LDA run on CoAl2 (space group P-3m1) finished: c12 = 102.9 GPa, c13 = 60.16 GPa, c33 = 305.5 GPa, c44 = 58.18 GPa, largest on-site spin moment = 0.474 Bohr magnetons, Poisson's ratio ν_H in the Hill approximation = 0.288